Simulation summary

At the an optimally tuned hybrid with spin-orbit coupling level, AgI (space group Fm-3m) shows a computed band gap of 1.94 eV. As measured, AgI (phase not stated) has a band gap of 2.8 eV (298 K). According to HSE06, SnBr2 (space group Pnma) has a computed band gap of 3.20 eV. In experiments on SnBr2 (Pnma), the band gap is 3.4 eV. According to HSE06, NiMnI₄ (space group No. 166) has a computed band gap of 2.21 eV. According to r²SCAN, SrBe₂TeO₆ (space group No. 148) has a computed band gap of 4.38 eV. According to r²SCAN, dicobalt phosphide (space group No. 38) has a computed band gap of 0.00 eV. According to HSE06 with spin-orbit coupling, BaHgO₂ (space group No. 166) has a computed band gap of 3.96 eV. At the PBEsol level, CaNi2Si (space group Pmma) shows a computed band gap of 0.00 eV. According to HSE06, CsPbI3 (space group P63/mmc) has a computed band gap of 2.38 eV. At the HSE06 level, NaBiTe₂ (space group No. 166) shows a computed band gap of 1.59 eV. According to r2SCAN+U, SrCaVO4 (space group I4mm) has a computed band gap of 0.81 eV. According to HSE06, CuBS₃ (space group No. 14) has a computed band gap of 2.09 eV. At the HSE06 level, LaGdF₆ (space group No. 187) shows a computed band gap of 8.82 eV. According to r²SCAN, NbS (space group P-6m2) has a computed band gap of 0.00 eV. At the r²SCAN level, Li₄IrGa₂ (space group No. 166) shows a computed band gap of 0.00 eV. According to r2SCAN+rVV10, RbY₂SbS₅ (space group No. 11) has a computed band gap of 1.11 eV. At the HSE06 level, BaLa₂ZrO₆ (space group No. 148) shows a computed band gap of 5.06 eV. According to PBE0, HfO2 (space group Pmn21) has a computed band gap of 6.23 eV. When HfO2 (phase not stated) is measured, the band gap is 5.5 eV (approximate). According to HSE06, Rb₂ThUO₆ (space group No. 123) has a computed band gap of 2.17 eV. At the HSE06 level, ZrVF₆ (space group No. 225) shows a computed band gap of 3.16 eV. At the r²SCAN level, Zr3Ti3B2S4 (space group P3m1) shows a computed band gap of 0.00 eV. According to r²SCAN, CaLuMn4Si4 (space group P4/mmm) has a computed band gap of 0.00 eV. According to HSE06, Tl₂PdI₅Cl (space group No. 7) has a computed band gap of 0.77 eV. At the HSE06 level, LaBiTe₃ (space group No. 160) shows a computed band gap of 1.28 eV. According to HSE06, CsSnI₂Br perovskite (space group No. 123) has a computed band gap of 0.47 eV. As measured, CsSnI2Br (phase not stated) has an optical gap of 1.37 eV (Tauc plot). At the HSE06 level, NaLiGeS₃ (space group No. 144) shows a computed band gap of 3.41 eV. At the r²SCAN level, Ti₄VS₅ (space group No. 187) shows a computed band gap of 0.00 eV. At the GW (G₀W₀@r2SCAN) level, IrSbP (space group No. 14) (start: r²SCAN) shows a computed band gap of 1.48 eV. According to HSE06, layered perovskite LiLaTiO₄ has a computed band gap of 4.06 eV. According to HSE06, KAs (space group No. 19) has a computed band gap of 1.37 eV. At the r²SCAN level, sodium niobate (space group No. 167) shows a computed band gap of 4.48 eV. In experiments on NaNbO3 (Pbcm), the band gap is 3.4 eV (photoconductivity). At the HSE06 level, Cs₄PdBr₂ (space group No. 122) shows a computed band gap of 1.68 eV. According to HSE06, RbYbLuF₆ (space group No. 156) has a computed band gap of 1.81 eV.